DFT results

ZrTeS in #6 by r2SCAN+rVV10 -> mean imaginary dielectric constant ε₂ due to interband transitions at wavelengths of 800 to 2500 nm 8.6
Pt8Ga2Sb in #12 by r²SCAN -> mean imaginary dielectric constant ε₂ due to interband transitions at wavelengths of 800 to 2500 nm 42
Ca3Pd2Bi3 in #63 by r2SCAN+rVV10 -> mean imaginary dielectric constant ε₂ due to interband transitions at wavelengths of 800 to 2500 nm 17
VCoNi in #63 by r²SCAN -> mean imaginary dielectric constant ε₂ due to interband transitions at wavelengths of 800 to 2500 nm 48
Nb5Al2C3 in #166 by r²SCAN -> mean imaginary dielectric constant ε₂ due to interband transitions at wavelengths of 800 to 2500 nm 28
Ti5C4O in #166 by r²SCAN -> mean imaginary dielectric constant ε₂ due to interband transitions at wavelengths of 800 to 2500 nm 15
NbPd9Au2 in #123 by r²SCAN -> mean imaginary dielectric constant ε₂ due to interband transitions at wavelengths of 800 to 2500 nm 59
ZrAlSi in Cmcm by r²SCAN -> mean imaginary dielectric constant ε₂ due to interband transitions at wavelengths of 800 to 2500 nm 28
Y6As5 in #12 by r2SCAN+rVV10 -> mean imaginary dielectric constant ε₂ due to interband transitions at wavelengths of 800 to 2500 nm 10
Cu2Au2Zn in #12 by r²SCAN -> mean imaginary dielectric constant ε₂ due to interband transitions at wavelengths of 800 to 2500 nm 19
Sr2IrGa7 in #115 by r²SCAN -> mean imaginary dielectric constant ε₂ due to interband transitions at wavelengths of 800 to 2500 nm 27
DyCdGa in #189 by r²SCAN -> mean imaginary dielectric constant ε₂ due to interband transitions at wavelengths of 800 to 2500 nm 33
Y6GaSi2 in #71 by r²SCAN -> mean imaginary dielectric constant ε₂ due to interband transitions at wavelengths of 800 to 2500 nm 27
Hf2ZrSn in #63 by r²SCAN -> mean imaginary dielectric constant ε₂ due to interband transitions at wavelengths of 800 to 2500 nm 35
La3Ir2Ge7 in #65 by r²SCAN -> mean imaginary dielectric constant ε₂ due to interband transitions at wavelengths of 800 to 2500 nm 31
Ir4PdIn5 in #123 by r²SCAN -> mean imaginary dielectric constant ε₂ due to interband transitions at wavelengths of 800 to 2500 nm 22
HfMnSb2 in #164 by r²SCAN -> mean imaginary dielectric constant ε₂ due to interband transitions at wavelengths of 800 to 2500 nm 17
MgTaRhIr in #119 by r²SCAN -> mean imaginary dielectric constant ε₂ due to interband transitions at wavelengths of 800 to 2500 nm 22
W3IrB3 in Cmcm by r²SCAN -> mean imaginary dielectric constant ε₂ due to interband transitions at wavelengths of 800 to 2500 nm 53
Y2AuSi in P21/m by r²SCAN -> mean imaginary dielectric constant ε₂ due to interband transitions at wavelengths of 800 to 2500 nm 19
Ta2NiIr in #139 by r²SCAN -> mean imaginary dielectric constant ε₂ due to interband transitions at wavelengths of 800 to 2500 nm 36
YZrIr2Ga4 in #38 by r²SCAN -> mean imaginary dielectric constant ε₂ due to interband transitions at wavelengths of 800 to 2500 nm 28
Rh5Zn2GeB2 in #127 by r²SCAN -> mean imaginary dielectric constant ε₂ due to interband transitions at wavelengths of 800 to 2500 nm 33
NiPTe in #31 by r²SCAN -> mean imaginary dielectric constant ε₂ due to interband transitions at wavelengths of 800 to 2500 nm 26